{"formula": "rhombohedral Ti3CrN4", "sg": "R-3m, no. 166", "xc": "r2SCAN meta-GGA", "remark": "without LO-TO splitting", "ω_max(Γ) [cm⁻¹]": 643}
{"formula": "tetragonal CdSn4Te5", "sg": "I4/mmm, no. 139", "xc": "DFT (PBEsol)", "remark": "without LO-TO splitting", "ω_max(Γ) [cm⁻¹]": 122}
{"formula": "rhombohedral ScZrP2", "sg": "R-3m, no. 166", "xc": "DFT (PBEsol)", "remark": "without LO-TO splitting", "ω_max(Γ) [cm⁻¹]": 354}
{"formula": "rhombohedral Co3PtPd", "sg": "R3m, no. 160", "xc": "EAM (force field)", "remark": "without LO-TO splitting", "ω_max(Γ) [cm⁻¹]": 278}
{"formula": "tetragonal YCu4Zn2", "sg": "I4/mmm, no. 139", "xc": "PET-MAD-S 1.6 (machine-learned potential)", "remark": "without LO-TO splitting", "ω_max(Γ) [cm⁻¹]": 272}
{"formula": "tetragonal WIr5Al4", "sg": "P4/mmm, no. 123", "xc": "PET-OMat-S (machine-learned potential)", "remark": "without LO-TO splitting", "ω_max(Γ) [cm⁻¹]": 432}
{"formula": "Co4ZnGa3", "sg": "R-3m", "xc": "PET-OMat-S (machine-learned potential)", "remark": "without LO-TO splitting", "ω_max(Γ) [cm⁻¹]": 245}
{"formula": "cubic K2NaIrH6", "sg": "Fm-3m, no. 225", "xc": "DFT (PBEsol)", "remark": "without LO-TO splitting", "ω_max(Γ) [cm⁻¹]": 2035}